Relaxed structures from a DFT study of the gas-phase oxidative addition Rh(CH2CHCH2)(CO)2 + SiHCl3 → RhH(CH2CHCH2)(SiCl3)(CO)2

They can include metastable forms and fragments. Learned potentials proposed many of the starting structures.

A free molecule (5 C, 3 Cl, 6 H, 2 O, 1 Rh and 1 Si atoms, singlet), relaxed in ωB97X-D3(BJ):
18
pbc="F F F"
Rh 0.37 -0.058 0.311
C 0.373 2.286 0.223
H 0.596 2.89 1.105
H 1.042 2.398 -0.633
C -0.899 1.743 0.067
H -1.618 1.878 0.883
C -1.186 0.756 -0.937
H -2.178 0.297 -0.924
H -0.758 0.874 -1.935
C 2.048 -0.446 1.163
O 3.06 -0.696 1.609
C -0.802 -0.604 1.834
O -1.455 -0.986 2.676
Cl -1.58 -3.081 -0.263
Si 0.119 -2.039 -0.817
Cl -0.042 -1.904 -2.867
Cl 1.664 -3.369 -0.509
H 1.245 0.06 -0.989

A free molecule (5 C, 3 Cl, 6 H, 2 O, 1 Rh and 1 Si atoms, singlet), relaxed in ωB97X-D3(BJ):
18
pbc="F F F"
Rh 0.368 -0.077 0.296
C -1.226 0.806 -0.855
H -1.335 0.512 -1.901
H -2.15 0.75 -0.271
C -0.281 1.844 -0.551
H 0.392 2.185 -1.344
C 0.009 2.191 0.767
H 0.853 2.852 0.979
H -0.756 2.117 1.544
C 1.986 -0.519 1.243
O 2.955 -0.798 1.76
C -0.918 -0.626 1.719
O -1.65 -0.998 2.498
Cl -1.529 -3.097 -0.444
Si 0.172 -2.019 -0.911
Cl 0.063 -1.8 -2.959
Cl 1.725 -3.344 -0.618
H 1.322 0.022 -0.952
